DFT results

Formula  Space group  Case  Functional  Remark  Result
MgTiCu4In2  P4/mmm  palladium substitutional on copper (Pd_{Cu}), 1 of 16 replaced  HSE06  -  energy of substitution -1.35 eV
CaPb2SnTe2S2  P2/m  -  r²SCAN  doubtful: the gap is so narrow that the bands may be inverted  hole conductivity effective mass (directional harmonic mean) 0.064 m_e